DFT results

reaction Ru(cod)* → Ru* + cod* on Ru(0001), cod: 1,5-cyclooctadiene by r²SCAN+rVV10//rev-vdW-DF2 (remark: the same calculation in rev-vdW-DF2 missed its lab check; DFT didn't follow the whole path) => intrinsic activation energy of the surface step, from the adsorbed reactant 1.44 eV
loss of one Cl atom from adsorbed MoCl$_4$ to the Mo(110) surface, leaving MoCl$_3$* and Cl*, at an oxygen precoverage of 6.2 atoms per nm², lateral cell area: 1.12 nm² by RPBE//rev-vdW-DF2 (remark: the layer rearranges into a higher form than its reference, and a lower one may exist; it may split as it lands) => intrinsic activation energy of the surface step, from the adsorbed reactant 0.48 eV
CCCC(ads) → CCC(ads) + C(ads) on Rh(111) by r²SCAN+rVV10//rev-vdW-DF2 (remark: the same calculation in rev-vdW-DF2 missed its lab check; the slab's lower magnetic state isn't used) => intrinsic activation energy of the surface step, from the adsorbed reactant 1.19 eV
surface reaction SiH$_2$F$_2$_ads → SiH$_2$F_ads + F_ads on single-crystal Ir(211) by rev-vdW-DF2 (remark: this method missed its lab check; it probably has a faster way to split) => intrinsic activation energy of the surface step, from the adsorbed reactant 0.65 eV, transition-state energy referenced to the vapour-phase reactant 0.34 eV
reaction Mo(Cp)* → Mo* + (Cp)* on Si-terminated tetragonal MoSi2(112) by optB88-vdW//rev-vdW-DF2 (remark: the same calculation in rev-vdW-DF2 missed its lab check; a much lower path may exist) => intrinsic activation energy of the surface step, from the adsorbed reactant 2.81 eV